crystal & symmetry & system & theory & remark & result \\
\hline
gas-phase dissociation MgH(OMe) → MgH + OCH3 & - & - & PBE0-D3(BJ)//ωB97X-D3(BJ) & not checked against measurements & ΔE$_{diss}$(0 K) 3.85 eV \\
gaseous NiF(dmamp) & - & name: (1-dimethylamino-2-methyl-2-propoxo)fluoronickel & ωB97M-V//ωB97X-D3(BJ) & not checked against measurements; the double hybrid and the other functionals disagree & E(neutral) − E(anion) with both at the neutral equilibrium geometry 0.48 eV \\
an isolated pair of neutral Co and Mo atoms & - & lowest electronic state found, head-on collision, by centre-of-mass energy & scalar-relativistic CCSD(T) & not checked against measurements & classical turning point at 3 eV 1.587 Å; classical turning point at 10 eV 1.410 Å; classical turning point at 30 eV 1.226 Å; classical turning point at 100 eV 1.002 Å; classical turning point at 300 eV 0.798 Å; classical turning point at 1000 eV 0.599 Å \\
Nb & Im-3m & free-standing 1.83 nm thick (100) film, 11 atomic layers & DFT-r2SCAN & - & relaxed interlayer distance between layers 1 and 2 from the top 1.442 Å; relaxed interlayer distance between layers 2 and 3 from the top 1.655 Å; relaxed interlayer distance between layers 3 and 4 from the top 1.716 Å \\
amorphous InGaZnO4 & - & In atom (bonded to 6 O; 2.61 Å from the defect) at interstitial H (charge +1; as a hydroxyl; nearest metals Zn at 2.3 Å, In at 2.5 Å, In at 2.6 Å, Ga at 2.8 Å and Zn at 3.0 Å) & DFT-r2SCAN & such values missed their lab check, which had only other elements; a learned potential made the glass & quadrupole coupling constant C_Q of ¹¹⁵In 128 MHz; asymmetry parameter η of the electric field gradient tensor 0.48 \\
CFC(O)O adsorbed on Cu(111) & - & - & rev-vdW-DF2 & this method missed its lab check & formation energy with H$_{2}$O(g), CH$_{4}$(g), HF(g) and H$_{2}$(g) as reference species 5.22 eV \\
atomic Cl adsorbed on hydroxylated hexagonal La2O3(0001), with 10.0 OH per nm² & - & coverage 0.83 per nm² & RPBE-D3//r2SCAN+rVV10 & not checked against measurements; one of several forms of this termination; the surface is metastable, as it has a lower form & binding energy to the surface (negative if bound) -2.08 eV; E(adsorbate/surface) − E(surface) − ½E(Cl$_{2}$) -0.79 eV \\
monoclinic HfO2 & P21/c & Ce on Hf's site & DFT-r2SCAN & this charge state isn't settled & shortest Ce–O bond length, q = +2 2.13 Å; cerium displacement from the lattice site in the +2 charge state 0.21 Å; shortest Ce–O bond length, q = +1 2.13 Å; cerium displacement from the lattice site in the +1 charge state 0.07 Å \\
Mo & Im$\bar{3}$m & free-standing 0.73 nm thick (111) film, 8 atomic layers, with 5.8 H atoms/nm² adsorbed in an ordered layer on the top face, 300 K, current along [10-1] & DFT-r2SCAN & not checked against measurements & width-normalized ballistic conductance at ΔE$_{F}$ = -0.2 eV 5.75 G₀/nm; width-normalized ballistic conductance at ΔE$_{F}$ = -0.1 eV 5.60 G₀/nm; width-normalized ballistic conductance at ΔE$_{F}$ = +0.1 eV 4.95 G₀/nm; width-normalized ballistic conductance at ΔE$_{F}$ = +0.2 eV 4.03 G₀/nm \\
In-Zn-O in the amorphous phase (In:Zn at. ratio 1:3) & - & O atom (bonded to 1 In and 3 Zn; 3.86 Å from the defect) at interstitial H (charge +1; as a hydroxyl; nearest metals Zn at 2.5 Å, Zn at 2.5 Å, Zn at 2.6 Å, Zn at 2.6 Å and Zn at 2.6 Å) & HSE06 on r2SCAN geometries & such values missed their lab check; a learned potential made the glass; includes a lasting rearrangement of the glass & ¹⁷O quadrupole coupling constant (C_Q) -2.43 MHz \\
loss of one Cl atom from adsorbed SiHCl$_{2}$ to the surface, forming SiHCl* and Cl*, on Si-terminated NiSi$_{2}$(111) & - & - & optB88-vdW//rev-vdW-DF2 & the same calculation in rev-vdW-DF2 missed its lab check & activation energy from the adsorbed reactant 0.79 eV \\
amorphous In-Ga-Zn oxide (In:Ga:Zn = 1:1:4) & - & O atom (bonded to 1 In, 1 Ga and 1 Zn at 1.81 to 2.11 Å), defect-free, quenched sample 1 & HSE06 on r2SCAN geometries & such values missed their lab check; a learned potential made the glass & ¹⁷O quadrupole coupling constant (C_Q) 4.05 MHz \\